At the ωB97X-D3(BJ) level, the gas-phase addition of SiH₄ to RuO₄ to form RuO₂(SiH₃O)(OH) shows a reaction entropy at 298 K and 1 bar of -103.1 J/(mol K) and a zero-point contribution to the reaction enthalpy of 15.9 kJ/mol.
At the ωB97X-D3(BJ) level, the gas-phase reaction Mo(MeCp)(CO)2(NO) + SiH(NH2)3 → MoH(CO)2(NO) + Si(NH2)3(cyclo[C(CH3)CHCHCHCH]) (second reactant: a molecular model of a hydride on nitride; surface modeled: silicon nitride) shows a reaction entropy at 298 K and 1 bar of 27.2 J/(mol K) and a zero-point contribution to the reaction enthalpy of -10.6 kJ/mol.
According to ωB97X-D3(BJ) (ωB97X-V for some structures), the gas-phase reaction Ru(cymene) + Si(OH)4 → RuH(OSi(OH)3)(cymene) (second reactant: a molecular model of a silanol, in a model with no Si-H; surface modeled: silica; cymene: p-cymene) has a reaction entropy at 298 K and 1 bar of -205.0 J/(mol K) and a zero-point contribution to the reaction enthalpy of 4.9 kJ/mol.
At the ωB97X-D3(BJ) level, the gas-phase oxidative addition W(CO)5 + SiH2Cl2 → W(SiH2Cl)Cl(CO)5 shows a reaction entropy at 298 K and 1 bar of -163.6 J/(mol K) and a zero-point contribution to the reaction enthalpy of 3.2 kJ/mol.
According to ωB97X-D3(BJ), SiH₃Cl + SiH₄ → Si₂H₆ + HCl (silylation, gas phase) has a reaction entropy at 298 K and 1 bar of 4.7 J/(mol K) and a zero-point contribution to the reaction enthalpy of -4.7 kJ/mol.
According to ωB97X-D3(BJ), the gas-phase reaction CoCp(CO)2 + Si(OH)(NH2)3 → Co(OSi(NH2)3)(CO)2 + CpH (second reactant: a molecular model of a silanol on nitride; surface modeled: silicon nitride) (remark: the new group bends back onto the metal, which a surface may not allow; a ground state's spin is unsure) has a reaction entropy at 298 K and 1 bar of 16.6 J/(mol K) and a zero-point contribution to the reaction enthalpy of -7.2 kJ/mol.
At the ωB97X-D3(BJ) level, the gas-phase protolysis Rh(acac)3 + HCl → Rh(acac)2Cl + Hacac (Hacac: acetylacetone (enol), acac: acetylacetonate) shows a reaction entropy at 298 K and 1 bar of 58.9 J/(mol K) and a zero-point contribution to the reaction enthalpy of 9.1 kJ/mol.
According to ωB97X-D3(BJ), the gas-phase reaction Si(CH3)2(N(CH3)2)2 + SiH3OH → Si(CH3)2(OSiH3)(N(CH3)2) + HN(CH3)2 (second reactant: a molecular model of a lone silanol, in its smallest model; surface modeled: silica) has a reaction entropy at 298 K and 1 bar of 10.3 J/(mol K) and a zero-point contribution to the reaction enthalpy of 5.5 kJ/mol.
According to ωB97X-D3(BJ), the gas-phase protolysis Ru(dmpd)2 + HCl → Ru(dmpd)Cl + Hdmpd (Hdmpd: 2,4-dimethyl-1,3-pentadiene, dmpd: 2,4-dimethylpentadienyl) has a reaction entropy at 298 K and 1 bar of 100.6 J/(mol K) and a zero-point contribution to the reaction enthalpy of 4.3 kJ/mol.
At the ωB97X-D3(BJ) level, the gas-phase protolysis SiHCl3 + HCl → SiCl4 + H2 shows a reaction entropy at 298 K and 1 bar of -39.1 J/(mol K) and a zero-point contribution to the reaction enthalpy of -9.6 kJ/mol.
At the ωB97X-D3(BJ) level, the gas-phase protolysis Nb((CH3)3CN)(N(CH3)2)3 + HCOOH → Nb((CH3)3CN)(N(CH3)2)2(HCOO) + HN(CH3)2 shows a reaction entropy at 298 K and 1 bar of -0.6 J/(mol K) and a zero-point contribution to the reaction enthalpy of 5.0 kJ/mol.
According to ωB97X-D3(BJ), the gas-phase addition of BH₃ to WO₂Cl₂ to form WH(O)(BH₂O)Cl₂ has a reaction entropy at 298 K and 1 bar of -129.2 J/(mol K) and a zero-point contribution to the reaction enthalpy of 11.2 kJ/mol.